PBEsol predicts that tetragonal Si4C3Ge [I-42m] (remark: doubtful: the gap is so narrow that the bands may be crossed or inverted) has a computed smallest valence-to-conduction band gap at the same k-point of 0.084 eV.
PBEsol predicts that Sc2YAlN4 [P3m1] (remark: without LO-TO splitting) has an ω_max(Γ) of 666 cm⁻¹.